First-principles data

When PbSi3C2Ge2 in P3m1 is calculated with rev-vdW-DF2, the volume is 16.6 Å³ per atom.

We ran PW91 on PtSeTe in P3m1 (+2.4% uniaxial strain along [11-20]) and found that its density of electronic states g(E) within roughly 0.2 eV on either side of the Fermi level is 0.337 states/eV per atom, its E(ε) − E(0) is 4.316 meV per atom and its uniaxial stress σ (positive in tension) is 2.547 GPa.

We ran DFT-PBE on Al1 Ga1 In1 N3 in P3m1, trigonal (remark: doubtful) and found that its mean electronic dielectric constant ε∞ is 7.034 and its n_avg (long-wavelength limit, mean over directions) is 2.652.

As measured, TiO2 (I41/amd) has a static permittivity of 31 (anatase). When anatase TiO2 in I41/amd is calculated with DFT-PBEsol, the low-frequency dielectric constant is 48.6.

We ran DFT-PBE on TaVO4 in Cmmm and found that its magnetization M is 0.33 μB per atom.

When Al2 O6 Sr1 Zr1 in I-42m, tetragonal is calculated with DFT-r2SCAN, the orientationally averaged effective hole mass (harmonic average) is 1.009 m0.

We ran DFT-r2SCAN on an atomically thin sheet of ordered AlTe0.5Se0.5 (remark: doubtful) and found that its electron affinity (EA) is 3.58 eV.

We ran vdW-DF-cx on Co1 Fe7 N2 in P4/mmm, tetragonal and found that its magnetization M is 1.85 μB per atom.

We ran PET-OMAD-S (machine-learned potential) on Ge2 Pb1 Si1 in P3m1, trigonal (biaxially strained by +1.6% in the (0001) plane, cell otherwise fixed) and found that its E(ε) − E(0) is 5.042 meV per atom and its mean biaxial stress (tension positive) is 1.844 GPa.

We ran DFT-PBEsol on Co2 Cr1 Sb2 Ti1 in R3m, rhombohedral (uniaxially strained by +0.5% along [11-20]) and found that its magnetization M is 0.33 μB per atom.

When Ag1 O6 Ti2 Y1 in I-42m, tetragonal is calculated with DFT-PBE, the lowest zone-centre optic mode frequency (negative when imaginary) is -155.3 1/cm.

We ran DFT-PBEsol on ordered Sn0.6Si0.4 in Cm, monoclinic (ε_biax = -2% in the (001) plane) and found that its volume is 27.5 Å³ per atom.

When InGa2N3 in P3m1 is calculated with PET-OMAD-S+D3(BJ) (machine-learned potential), the volume is 12.5 Å³ per atom.

We ran HSEsol on Ge9Si in R3m and found that its theoretical energy band gap is 0.96 eV.

We ran DFT-PBE on Cr16 Ge1 Si6 Tb6 in Fm-3m, cubic and found that its E_f is -0.11 eV per atom.

We ran DFT-PBE on Ca1 Mn1 O4 Sn1 in Imma, orthorhombic (uniaxially strained by +3% along [100]) and found that its a is 6.653 Å, its lattice parameter b is 6.527 Å, its unit-cell edge length c is 9.160 Å, its mass density is 4.638 g cm⁻³, its average nearest-neighbor distance is 2.143 Å and its minimum first-shell coordination distance d_min of Mn is 2.203 Å.